According to DFT-PBEsol, a vanadium dopant on a W site in cubic WCr (Pm-3m) (25% V doping) has a near-Fermi-level density of states (DOS, window half-width ≈ 0.4 eV) of 0.575 states/eV per atom.
At the hybrid DFT (HSE06) level, a neutral Pd vacancy in PdIn2 (I4/mcm) (24-atom cell) shows a near-Fermi-level density of states (DOS, window half-width ≈ 0.4 eV) of 0.367 states/eV per atom.
At the DFT (LDA) level, rhombohedral TaIr3 (R-3m) shows a near-Fermi-level density of states (DOS, window half-width ≈ 0.4 eV) of 0.417 states/eV per atom.
According to DFT (r2SCAN), tetragonal RuAl5 (I4/mcm) has a near-Fermi-level density of states (DOS, window half-width ≈ 0.4 eV) of 0.420 states/eV per atom.
At the HSEsol level, Ta_Nb (site 3 of 3) in monoclinic Nb3WS8 (Cm) (on 1 of 12 sublattice sites) shows a near-Fermi-level density of states (DOS, window half-width ≈ 0.4 eV) of 0.448 states/eV per atom.
According to hybrid DFT (HSE06), Ti substituting for Ta (site 3 of 3) in HfTa3C3 (R3m) (1 in 12) has a near-Fermi-level density of states (DOS, window half-width ≈ 0.4 eV) of 0.318 states/eV per atom.
According to TM, monoclinic Zr2WCrMo2 (C2/m) has a near-Fermi-level density of states (DOS, window half-width ≈ 0.4 eV) of 0.644 states/eV per atom and a ΔE_mix vs. R-3m Zr2WMo3 and R-3m Zr2WCr3 of 9.274 meV per atom.
According to r2SCAN+SOC, Y2Pt3Cu (P63/mmc) has a near-Fermi-level density of states (DOS, window half-width ≈ 0.4 eV) of 0.414 states/eV per atom.
According to DFT (r2SCAN), tetragonal BaZnGa2Al (I-4m2) has a near-Fermi-level density of states (DOS, window half-width ≈ 0.4 eV) of 0.317 states/eV per atom.
According to DFT (r2SCAN), Cd substituting for In in UNi4In (F-43m) (1 in 4) (remark: doubtful) has a near-Fermi-level density of states (DOS, window half-width ≈ 0.4 eV) of 1.014 states/eV per atom, a near-EF spin polarization of 32.40 % and a total spin moment per cell of 7.475 μB.
According to r2SCAN+D3(BJ), neutral V_Mo in rhombohedral Ta3Mo2 (R-3m) (35-atom simulation cell) has a near-Fermi-level density of states (DOS, window half-width ≈ 0.4 eV) of 0.715 states/eV per atom.
At the r2SCAN-L level, LaAuGa6 (P4/mmm) shows a near-Fermi-level density of states (DOS, window half-width ≈ 0.4 eV) of 0.284 states/eV per atom.
At the DFT (r2SCAN) level, Hf_Y (3-fold site) in orthorhombic Y5Ir2Ga (Fmmm) (on 1 of 20 sublattice sites) shows a near-Fermi-level density of states (DOS, window half-width ≈ 0.4 eV) of 0.878 states/eV per atom.
According to r2SCAN+rVV10, neutral In_i in tetragonal Sc2RhIn8 (P4/mmm) (33-atom simulation cell) has a near-Fermi-level density of states (DOS, window half-width ≈ 0.4 eV) of 0.394 states/eV per atom.
According to DFT (r2SCAN), Co_Ir in tetragonal SrCaIr2Si2 (P4mm) (on 1 of 8 sublattice sites) has a near-Fermi-level density of states (DOS, window half-width ≈ 0.4 eV) of 0.447 states/eV per atom.
According to hybrid DFT (HSE06), La_Sc in cubic Sc4Ir7Ge6 (Im-3m) (on 1 of 8 sublattice sites) has a near-Fermi-level density of states (DOS, window half-width ≈ 0.4 eV) of 0.302 states/eV per atom.
According to hybrid DFT (HSE06), a neutral Zn interstitial in La5Zn3 (P4/mmm) (32-atom cell) has a near-Fermi-level density of states (DOS, window half-width ≈ 0.4 eV) of 0.790 states/eV per atom.
According to DFT (r2SCAN), tetragonal Ti5GaSb2 (I4/mcm) has a near-Fermi-level density of states (DOS, window half-width ≈ 0.4 eV) of 0.809 states/eV per atom.
At the BEEF-vdW level, Ta_Pd in B2 PdCu (Pm-3m) (on 1 of 16 sublattice sites) (remark: doubtful: the average over energy may be far from the value at the Fermi level itself, and can even change the other way) shows a near-Fermi-level density of states (DOS, window half-width ≈ 0.4 eV) of 0.442 states/eV per atom.
At the MS-B86bl level, In_Al in hexagonal AuAl (P-6m2) (3.7% In doping) shows a near-Fermi-level density of states (DOS, window half-width ≈ 0.4 eV) of 0.298 states/eV per atom.
At the DFT-PBEsol level, monoclinic Mo4As3P (Pm) (remark: doubtful: the average over energy may be far from the value at the Fermi level itself, and can even change the other way) shows a near-Fermi-level density of states (DOS, window half-width ≈ 0.4 eV) of 0.632 states/eV per atom.
According to hybrid DFT (HSE06), MoIrSi (Pnma) has a near-Fermi-level density of states (DOS, window half-width ≈ 0.4 eV) of 0.373 states/eV per atom.
According to DFT (LDA), triclinic Ca3Ni2Ga3 (P-1) has a near-Fermi-level density of states (DOS, window half-width ≈ 0.4 eV) of 0.524 states/eV per atom.
According to DFT-PBEsol, neutral V_Ge (site 2 of 3) in trigonal ZrNi6Ge6 (P-31m) (39-atom simulation cell) has a near-Fermi-level density of states (DOS, window half-width ≈ 0.4 eV) of 0.695 states/eV per atom.
At the DFT (r2SCAN) level, neutral Rh_Ta in tetragonal TaRh2Ni (P4/mmm) (32-atom simulation cell) shows a near-Fermi-level density of states (DOS, window half-width ≈ 0.4 eV) of 0.609 states/eV per atom, a near-EF spin polarization of -35.79 %, a total spin moment per cell of 8.979 μB and a maximum atom-resolved spin moment of 1.303 μB.
At the TM level, tetragonal HfZr4Ag (P4/mmm) shows a near-Fermi-level density of states (DOS, window half-width ≈ 0.4 eV) of 1.128 states/eV per atom.
According to r2SCAN-L, a neutral Ba-on-Na antisite (6-fold site) in Na16Ba6N (Im-3m) (46-atom cell) has a near-Fermi-level density of states (DOS, window half-width ≈ 0.4 eV) of 0.820 states/eV per atom.
According to DFT (LDA), Mg5Au3 (P63/mcm) (remark: doubtful) has a near-Fermi-level density of states (DOS, window half-width ≈ 0.4 eV) of 0.322 states/eV per atom.
At the hybrid DFT (HSE06) level, TiPt5P (P4/mmm) shows a near-Fermi-level density of states (DOS, window half-width ≈ 0.4 eV) of 0.417 states/eV per atom.
According to DFT-PBEsol, neutral V_F in trigonal NiRhF6 (P312) (24-atom simulation cell) (remark: doubtful: the moment doesn't fit the electron count, so bands are partly filled on this k-mesh) has a near-Fermi-level density of states (DOS, window half-width ≈ 0.4 eV) of 0.744 states/eV per atom, a near-EF spin polarization of -28.44 %, a total spin moment per cell of 7.294 μB and a maximum atom-resolved spin moment of 1.674 μB.
At the r2SCAN+SOC level, orthorhombic Ca2Zn3InGa4 (C222) shows a near-Fermi-level density of states (DOS, window half-width ≈ 0.4 eV) of 0.285 states/eV per atom.
At the rVV10 level, Cd_Nb (site 1 of 2) in NbS3-I (on 1 of 8 sublattice sites) shows a near-Fermi-level density of states (DOS, window half-width ≈ 0.4 eV) of 0.238 states/eV per atom.